Simulation summary

tetragonal CeSi2 (I41/amd) | DFT (PBEsol) (remark: doubtful: the average over energy may be far from the value at the Fermi level itself, and can even change the other way) | D(E) averaged from about 0.4 eV below to about 0.4 eV above E_F 2.000 states/eV per atom
monoclinic Zn10Au3NiMg2 (Cm) | HSE06 hybrid DFT | D(E) averaged from about 0.4 eV below to about 0.4 eV above E_F 0.253 states/eV per atom
Ta2Nb2MoP5 (P-6m2), P-6m2 order with 7% unlike pairs | MS1 | D(E) averaged from about 0.4 eV below to about 0.4 eV above E_F 0.288 states/eV per atom
trigonal WNbS3Se (P3m1) | DFT (PBEsol) | D(E) averaged from about 0.4 eV below to about 0.4 eV above E_F 0.387 states/eV per atom
tetragonal Ni2PdCu3Fe6 (P4/mmm) | r2SCAN meta-GGA | D(E) averaged from about 0.4 eV below to about 0.4 eV above E_F 0.631 states/eV per atom | spin polarization ratio near the Fermi energy -55.29 % | maximum site-projected spin moment 3.046 Bohr magnetons
Ta2Si6C7Ge (R3m) | DFT (PBEsol) | D(E) averaged from about 0.4 eV below to about 0.4 eV above E_F 0.252 states/eV per atom
cubic GaNi2Mg (Fm-3m) | SOGGA | D(E) averaged from about 0.4 eV below to about 0.4 eV above E_F 0.570 states/eV per atom
monoclinic SnMo2ZrSe8 (P2/m), at 4 GPa | SCAN+rVV10 | D(E) averaged from about 0.4 eV below to about 0.4 eV above E_F 0.357 states/eV per atom